compound, system, theory, remark, activation energy for migration of the Pt–vacancy pair on Rh sites along [1̄01] [eV], activation energy for migration of the Pt–vacancy pair on Rh sites along [12̄1] [eV]
"Pt hopping along the Rh/TiN coincidence interface (Rh(111) ∥ TiN(111), Ti-terminated)", "matched at 16:13 surface cells, rotated by 13.9°, TiN strained by -0.4% and -0.4%", r2SCAN, "this method missed its lab check; an idealized interface; metastable, as the host can rebuild around the defect", 1.86, 1.86